First-principles data

At the r²SCAN+rVV10 level, cubic PuSb (plutonium monoantimonide) (space group Fm-3m) shows a largest spin moment within a sphere of 4.97 μB. In the lab, PuSb (Fm-3m) shows an ordered moment of 0.63 μB (for Pu).
According to r²SCAN+U, trigonal Mn1 O6 Te1 Zn1 (space group P-31c) has a largest spin moment within a sphere of 2.59 μB.
At the r²SCAN level, tetragonal C1 Mn1 Pt1 Ti2 (space group P4/mmm) shows a largest spin moment within a sphere of 2.90 μB.
At the r²SCAN+U level, orthorhombic Al1 Cu1 Fe1 O4 (space group C2221) shows a largest spin moment within a sphere of 3.97 μB, a mean spin splitting in the top 1 eV of filled states of 0.021 eV and a mean spin splitting in the bottom 1 eV of empty states of 0.002 eV.
At the r²SCAN+rVV10 level, CrTeSe4 (space group C2/m) shows a largest spin moment within a sphere of 2.74 μB.
At the r²SCAN level, Y10FeAl3 (space group P63/mmc) shows a largest spin moment within a sphere of 1.98 μB.
According to r²SCAN, hexagonal Co2 Sn3 (space group P63/mmc) has a largest spin moment within a sphere of 1.09 μB.
According to r²SCAN+U+rVV10, triclinic Cr3 F8 In2 (space group P-1) has a largest spin moment within a sphere of 3.13 μB.
According to r²SCAN+U, Ca2NbVO6 (space group P-1) has a largest spin moment within a sphere of 1.45 μB.
According to r²SCAN, tetragonal Ir2 Mn1 Rh1 (space group P4/mmm) has a largest spin moment within a sphere of 3.51 μB.
According to r²SCAN+rVV10, monoclinic Cl6 Pd1 Pu1 (space group C2/m) has a largest spin moment within a sphere of 3.96 μB.
At the r²SCAN+U level, monoclinic Bi1 Cr1 F5 (space group C2/c) shows a largest spin moment within a sphere of 3.09 μB and a best other order less best altermagnet of -0.4 meV per magnetic atom.
According to r²SCAN+U, orthorhombic Cu1 Mg14 Ni1 O16 (space group Pmmm) has a largest spin moment within a sphere of 1.67 μB.
According to r²SCAN, monoclinic Pd2 Pt1 V1 (space group P21/m) has a largest spin moment within a sphere of 1.21 μB.
At the r²SCAN+U level, triclinic Fe2 O11 V3 Zn1 (space group P-1) shows a largest spin moment within a sphere of 3.86 μB.
At the r²SCAN+U level, RaCuO2 (space group Cmcm) shows a largest spin moment within a sphere of 0.54 μB.
According to r²SCAN, orthorhombic Ag1 Cr1 S2 Se2 Sn1 (space group Imm2) has a largest spin moment within a sphere of 2.81 μB and a best other order less best altermagnet of -26 meV per magnetic atom.
At the r²SCAN level, Sr2Ca6La (space group P-6m2) shows a largest spin moment within a sphere of 0.19 μB.
According to r²SCAN, trigonal C1 Co1 Cr1 Ga1 (space group P-3m1) has a largest spin moment within a sphere of 1.23 μB.
According to r²SCAN, orthorhombic As1 Fe1 Zr1 (space group Pnma) has a largest spin moment within a sphere of 2.61 μB, a mean spin splitting in the top 1 eV of filled states of 0.086 eV, a mean spin splitting in the bottom 1 eV of empty states of 0.054 eV, a largest spin polarisation of a current of 6 % and a best other order less best altermagnet of 15 meV per magnetic atom.
At the r²SCAN+rVV10 level, monoclinic Fe1 S6 Ta2 (space group C2/m) shows a largest spin moment within a sphere of 2.39 μB.
At the r²SCAN+U level, tetragonal Mn3 O10 Sr4 (space group I4/mmm) shows a largest spin moment within a sphere of 2.54 μB.
At the r²SCAN level, orthorhombic Co2 Mg1 Y6 (space group Immm) shows a largest spin moment within a sphere of 1.13 μB.
At the r²SCAN+U level, RbCuPdF5 (space group Imma) shows a largest spin moment within a sphere of 0.81 μB, a mean spin splitting in the top 1 eV of filled states of 0.008 eV, a mean spin splitting in the bottom 1 eV of empty states of 0.026 eV and a best other order less best altermagnet of 0.0 meV per magnetic atom.